## Ag4TeSeS4 in Cm
BEEF-vdW results
remark: doubtful: it includes the strain energy of another functional's geometry
enthalpy of mixing ΔH<sub>mix</sub> from the I4/m end members Ag<sub>4</sub>TeSe<sub>5</sub> and Ag<sub>4</sub>TeS<sub>5</sub>: 2.129 meV atom⁻¹